First-principles data

vanadium boride V3B4 [Immm, orthorhombic], -2% uniaxial strain along [100] by GGA-PBEsol -> density of states within about 0.2 eV of the Fermi level 0.403 states/eV per atom, energy relative to the unstrained cell 6.542 meV/atom, uniaxial stress, positive in tension -12.68 GPa
intermetallic Sc2HfCu [P4/mmm, tetragonal] by r²SCAN -> density of states within about 0.2 eV of the Fermi level 1.021 states/eV per atom, mean Fermi velocity 2.797 10⁵ m/s, Drude plasma energy (mean over directions) 3.835 eV, Drude plasma energy (in the basal plane) 4.190 eV, Drude plasma energy (along c) 3.000 eV, resistivity times mean free path, ρλ (mean over directions) 11.58 10⁻¹⁶ Ω m²
intermetallic TiTaCu2 [P2/m, monoclinic] by HSE -> density of states within about 0.2 eV of the Fermi level 0.587 states/eV per atom, mean Fermi velocity 4.783 10⁵ m/s
Ta4CP2N [P-3m1, trigonal] by r2SCAN+SOC -> density of states within about 0.2 eV of the Fermi level 0.421 states/eV per atom
TaNbSi4 [Cm] by GGA-PBEsol -> density of states within about 0.2 eV of the Fermi level 0.521 states/eV per atom, Drude plasma energy (mean over directions) 4.427 eV, resistivity times mean free path, ρλ (mean over directions) 12.61 10⁻¹⁶ Ω m²
scandium aluminum germanide ScAlGe [P-62m, hexagonal] by rSCAN -> density of states within about 0.2 eV of the Fermi level 0.395 states/eV per atom
Ca2ScS3 [P-3m1] by HSE -> density of states within about 0.2 eV of the Fermi level 0.242 states/eV per atom
AgPdSn [Amm2], on the lattice of AgInSn by r²SCAN -> density of states within about 0.2 eV of the Fermi level 0.375 states/eV per atom, mean Fermi velocity 7.863 10⁵ m/s, Drude plasma energy (mean over directions) 5.829 eV, resistivity times mean free path, ρλ (mean over directions) 13.57 10⁻¹⁶ Ω m²